DFT results

At the optB86b-vdW level, GaGe8Si3 in P1 (far pair) (remark: doubtful: it includes the strain energy of another functional's geometry) shows an interaction energy of the pair (negative for attraction) of -0.036 eV.
According to DFT (PBEsol), Ag2MgNa5O4 in #1 (dopant pair: middle) (remark: doubtful: the reference from which the result counts may be unsound) has an interaction energy of the pair (negative for attraction) of -0.319 eV.